| Formula | Symmetry | Method | Result |
|---|---|---|---|
| monoclinic Lu2O3 | - | r²SCAN shifted to the HSE06 gap | photon energy at which the direct absorption coefficient reaches 1 μm⁻¹ 5.81 eV; calculated absorption onset energy minus bandgap 0.10 eV; photon energy at which the direct absorption coefficient reaches 10 μm⁻¹ 6.41 eV; direct optical absorption coefficient α at λ = 589 nm 0.00 per μm; ideal PCE at 0.5 μm absorber thickness (direct transitions only) 0.0 % |
| C14H10FNO2 | P-1 | r²SCAN + SOC | valence-band spin splitting Δv 0.00 meV; linear-in-k valence-band spin-splitting parameter 0.00 eV Å; conduction-band spin splitting Δc 0.00 meV; coefficient α of the linear-in-k spin splitting in the conduction band 0.00 eV Å |
| MnFeNiAl | F-43m | r²SCAN | absorption cross section per unit volume of a small sphere in water from 400 to 700 nm 12 μm²/μm³; absorption cross section per unit volume of a small sphere in water from 700 to 1350 nm 4.7 μm²/μm³ |
| trigonal CsSrSbBr6 | P312, #149 | r²SCAN+rVV10 | volume per atom 42.0 Å^3/atom |
| Pr2Ni2Sn | Immm | r²SCAN | K0 82 GPa |
| Cu3Zn2Al | Cmmm | r²SCAN | volume per atom 12.6 Å^3/atom |
| La2NiAu | P21/m | r²SCAN | volume per atom 25.5 Å^3/atom |
| K2CeReO6 | P4mm | HSE06 | calculated energy band gap 1.32 eV |
| CrAsO4 | Pnma | HSE06 | calculated energy band gap 3.86 eV |
| hexagonal Nb4SnC2As | P-6m2, #187 | r²SCAN | color coordinate L* 77; CIELAB a* -3; CIELAB b* 6; colour coordinate C* (CIELAB) 7 |
| monoclinic La4RhSn | C2/c, #15 | r²SCAN | n(Sn 5s) per atom summed over filled states 1.4; centroid of the occupied Sn 5s PDOS (EF = 0) -7.08 eV; n(Sn 5p) per atom summed over filled states 2.9; centroid of the occupied Sn 5p PDOS (EF = 0) -1.76 eV |
| hexagonal La3CoIn | P63/mmc, #194 | r²SCAN | shear modulus 21.3 GPa; modulus of elasticity in tension 54.7 GPa; ν 0.29; crystal density 6.88 g/cm³; modulus of hydrostatic compression 42.5 GPa; A^U 0.14 |
| hexagonal ScMnC2 | P63/mmc, #194 | r²SCAN | Sc 3d partial density of states at the Fermi level per eV per Sc atom 0.42; Mn 3d partial density of states at the Fermi level per eV per Mn atom 0.50; C 2p partial density of states at the Fermi level per eV per C atom 0.073 |
| hexagonal CoAuS2 | P63/mmc, #194 | r²SCAN | DOS effective mass md* of the conduction band 2.0 m₀; effective density of states in the conduction band at 300 K 7.2e+19 cm⁻³; spacing of the two lowest CBs 0.82 eV; hole effective mass mp* 1.2 m₀; valence-band density-of-states effective mass 2.8 m₀; NV (300 K) 1.2e+20 cm⁻³ |
| triclinic C12H26S2 | P-1, #2 | r²SCAN+rVV10 | energy separation between the two highest valence bands 0.49 eV |
| Sc3PdC4 | Immm | r²SCAN | average atomic basin volume of scandium from Bader analysis 9.7 Å^3; average atomic basin volume of palladium from Bader analysis 16.1 Å^3; average atomic basin volume of carbon from Bader analysis 12.2 Å^3 |
| CsLa(CO3)2 | C2/c | r²SCAN | 44 component of the elastic stiffness tensor in Voigt notation 11.7 GPa; 55 component of the elastic stiffness tensor in Voigt notation 17.3 GPa; 66 component of the elastic stiffness tensor in Voigt notation 56.2 GPa; 15 component of the elastic stiffness tensor in Voigt notation 7.0 GPa; 25 component of the elastic stiffness tensor in Voigt notation -0.5 GPa; 35 component of the elastic stiffness tensor in Voigt notation 9.7 GPa |
| rhombohedral Cu6Hg3Sb4S12 | R3, #146 | r²SCAN shifted to the HSE06 gap | calculated absorption onset energy minus bandgap 0.03 eV; photon energy at which the direct absorption coefficient reaches 10 μm⁻¹ 1.79 eV; direct optical absorption coefficient α at λ = 589 nm 20 per μm; ideal PCE at 0.5 μm absorber thickness (direct transitions only) 31.8 % |
| cubic LaYIn4 | F-43m, #216 | r²SCAN | color coordinate L* 83; CIELAB a* 1; CIELAB b* 9; colour coordinate C* (CIELAB) 9 |
| KAgGeF6 | P312 | r²SCAN | electron eff. mass (ab plane) 0.61 m₀; electron effective mass along the c axis 0.76 m₀ |
| monoclinic AlAs3S5Cl4 | P21/m, #11 | r²SCAN+rVV10 | avg. Bader charge (Al) 2.46 e; avg. Bader charge (As) 0.93 e; avg. Bader charge (S) -0.40 e; avg. Bader charge (Cl) -0.81 e |
| tetragonal Zr2C | P42/mnm, #136 | r²SCAN | ε2^inter(3 eV) 9.6; ε2^inter(5 eV) 9.5 |
| LaCuMgTe3 | P21/m | r²SCAN+rVV10 | K0 47 GPa |
| tetragonal Ag2Zn2Sn | P4/mbm, #127 | r²SCAN | color coordinate L* 93; CIELAB a* 0.00; CIELAB b* 1; colour coordinate C* (CIELAB) 1 |